Calculated properties

BN (F-43m), Mg on B's site next to a vacancy of N, charge -2, atom: Mg with 3 N at 1.90 Å and 3 B at 2.03 to 2.32 Å, part of the defect by PBEsol ΔSCF on r2SCAN geometries (remark: such values missed their lab check, which had only other elements; the ground state's spin is unsure; the frozen core may make Mg's shifts 10 to 20% too large) -> Mg 2p core-level shift with respect to Mg_B in the -1 charge state 0.17 eV